First-principles data

Crystal	Symmetry	Case	Theory	Result
ε-Cu3Sn	Pmmn	-3% uniaxial strain along [001]	PBEsol	near-Fermi-level density of states (DOS, window half-width ≈ 0.2 eV) 0.254 states/eV per atom; E_strained − E_unstrained 3.663 meV atom⁻¹; uniaxial stress σ (positive in tension) -2.356 GPa
AsLaP2	C2/m	-	PBE	near-Fermi-level density of states (DOS, window half-width ≈ 0.2 eV) 0.413 states/eV per atom